formula	symmetry	case	method	remark	result	observed
SrWO4	I41/amd, no. 141	lattice parameters set to CaWO4 values	PET-MAD-S 1.6 (machine-learned potential)	-	elastic stiffness coefficient c11 214.9 GPa; elastic stiffness coefficient c12 84.40 GPa; elastic stiffness coefficient c13 74.61 GPa; elastic stiffness coefficient c33 226.8 GPa; elastic stiffness coefficient c44 9.05 GPa	-
HfMo2CN2	P3m1, no. 156	-	PW91	-	electronic DOS in a window of about ±0.2 eV centered on the Fermi energy 0.513 states/eV per atom	-
GaAl2	P-3m1	-1.5% uniaxial strain along [0001]	PBE	-	electronic DOS in a window of about ±0.2 eV centered on the Fermi energy 0.395 states/eV per atom; average band velocity magnitude at E_F 14.14 10⁵ m/s	-
TaNbO5	I4mm, no. 107	-	MACE-MPA-0 (machine-learned potential)	-	cell volume per atom 19.4 Å³ per atom	-
BiSbSe3	-	2D form	PBE	-	mean distance to the closest neighbouring atom 2.821 Å; vertical distance between the top and bottom atoms 6.988 Å; unit cell dimension a 4.120 Å; unit-cell edge length b 7.182 Å; Se-site bond distance averaged over the first neighbor shell 2.962 Å	-
Zr3HfO8	Pmmm	-	LDA	doubtful: it includes the strain energy of another functional's geometry	enthalpy of formation -3.91 eV/atom	-
ordered Cd0.5Zn0.5S	P-4m2, no. 115	+2% uniaxial deformation along [110], cell otherwise fixed	LDA	-	CBM effective mass 0.13 m_0	-
MnFe	P4/nmm, no. 129	+0.75% biaxial strain parallel to (001)	PBEsol	-	unit cell dimension a 2.786 Å; lattice parameter c 5.610 Å; density ρ 8.446 g/cm^3; mean distance to the closest neighbouring atom 2.397 Å; shortest center-to-vertex distance in the Fe coordination polyhedron 2.412 Å; d_max from Fe to its first coordination shell 2.441 Å	-
V2NiP3	C2/m	-	PBE	-	unit cell dimension a 12.28 Å; unit-cell edge length b 3.230 Å; lattice parameter c 8.206 Å; β (conventional cell) 102.3 °	-
TaNbTiVO8	Cm, no. 8	-	PBE	doubtful: it includes the strain energy of another functional's geometry	enthalpy of formation -2.68 eV/atom	-
PbGeSiS6	P2	-	LDA	doubtful: the gap is so narrow that the bands may be crossed or inverted	computed E_g 0.12 eV	-
Hf2TiN3	P-3m1	+1.5% biaxial strain in the (0001) plane	PBE	-	unit cell dimension a 3.207 Å; lattice parameter c 7.567 Å; density ρ 11.01 g/cm^3; mean distance to the closest neighbouring atom 2.229 Å; shortest center-to-vertex distance in the N coordination polyhedron 2.212 Å; d_max from N to its first coordination shell 2.283 Å	-
HfMoCN	R3m	-	rev-vdW-DF2	-	electronic DOS in a window of about ±0.2 eV centered on the Fermi energy 0.395 states/eV per atom; average band velocity magnitude at E_F 5.027 10⁵ m/s	-
HfTe5	Cmcm	+1% biaxial strain in the (010) plane	SevenNet-0+D3(BJ) (machine-learned potential)	-	strain energy 1.333 meV/atom; ⟨σ_∥⟩ (tension positive) 0.661 GPa	-
Nb2O5	Pbam, no. 55	+1.5% biaxial strain parallel to (010)	LDA	doubtful	direction-averaged hole mass m_h (harmonic mean) 5.521 m_0	-
ZnAl6SiN8	Pm	-1.5% biaxial strain in the (010) plane	PET-OMat-S (machine-learned potential)	-	cell volume per atom 10.4 Å³ per atom	-
ZrWN2	P-3m1	-	r²SCAN	-	enthalpy of formation -0.86 eV/atom	-
BiAlO3	I4/mcm	-	r²SCAN	-	cell volume per atom 10.7 Å³ per atom	-
ordered Hf0.5Zr0.5Se2	-	2D form, +1% in-plane biaxial strain	HSE06@PBE	-	computed E_g^dir 1.531 eV	-
ordered MoS0.25Se1.75	Cm, no. 8	+1.6% biaxial strain parallel to (100)	LDA	-	direction-averaged hole mass m_h (harmonic mean) 0.759 m_0	-
isoferroplatinum (Pt3Fe)	-	-	PBE	not the ground state	density ρ 17.79 g/cm^3; mean distance to the closest neighbouring atom 2.766 Å; unit cell dimension a 3.911 Å; avg. NN distance at the Pt site (12 neighbors) 2.766 Å	density 18.42 g/cm³ (isoferroplatinum, calculated from X-ray cell), a = 3.866 Å (isoferroplatinum)
LiInTe2	R3m	-	PBEsol	-	unit cell dimension a 4.507 Å; lattice parameter c 21.70 Å; density ρ 4.919 g/cm^3; mean distance to the closest neighbouring atom 2.702 Å	LiInTe2 (tetragonal, I-42d): density 4.87 g/cm³
SrPd2As2	I4/mmm, no. 139	-	r²SCAN	-	density ρ 7.501 g/cm^3; mean distance to the closest neighbouring atom 2.716 Å; unit cell dimension a 4.396 Å; lattice parameter c 10.32 Å; avg. NN distance at the As site (5 neighbors) 2.555 Å	a = 4.383, c = 10.179 Å
ordered Mg0.5Zn0.5O	Pmc21, no. 26	under uniaxial strain of +1% in the [100] direction	PET-OMat-S+D3(BJ) (machine-learned potential)	-	cell volume per atom 12.0 Å³ per atom	-